DFT results

crystal, space group, system, functional, electronic density of states near the Fermi level (within about 0.2 eV) [states/eV per atom]
VSn, I4/mmm, "(001) surface, 14.8 Å film", r2SCAN, 0.579